## WMoTeS3 (P3m1)
DFT-HSE06 results
calculated energy gap: 0.00 eV

## PtHI (Ama2)
DFT-HSE06 results
calculated energy gap: 2.12 eV

## FrNiInF6 (Imma)
DFT-HSE06 results
calculated energy gap: 4.73 eV

## C5H4ClGeNOS (P21/c)
DFT-HSE06 results
calculated energy gap: 3.67 eV

## BeCdSn2As4 (I-42m)
DFT-HSE06 results
calculated energy gap: 0.67 eV

## NaMgTeI (P3m1)
DFT-HSE06 results
calculated energy gap: 3.49 eV

## Ba3Pd4Ag2 (C2/m)
DFT-r2SCAN results
calculated energy gap: 0.00 eV

## palladium sulfide Pd3S2 (C2/c)
DFT-HSE06 results
calculated energy gap: 0.00 eV

## YP3O9 (P21/m)
DFT-HSE06 results
calculated energy gap: 7.79 eV

## sodium cerium uranium nitride Na3CeU2N6 (C2/m)
DFT-HSE06 results
calculated energy gap: 2.41 eV

## SrAg2SiTe4 (I222)
DFT-HSE06 results
calculated energy gap: 0.00 eV

## rubidium samarium sulfide RbSmS2 (R-3m)
DFT-HSE06 results
remark: 4f levels left out
calculated energy gap: 3.14 eV

## cobalt titanium sulfide CoTi3S6 (P6322)
DFT-HSE06 results
calculated energy gap: 0.00 eV
experiment: Co0.3333TiS2 (alloy): band gap = 0 eV (a metal, no gap)

## indium aluminum sulfide InAl4S7 (Pmn21)
DFT-HSE06 results
calculated energy gap: 1.41 eV

## strontium tungsten sulfide SrW6S8 (R-3)
DFT-r2SCAN results
calculated energy gap: 0.00 eV

## lithium gadolinium holmium fluoride Li2GdHoF8 (I-4)
DFT-HSE06 results
remark: 4f levels left out
calculated energy gap: 10.10 eV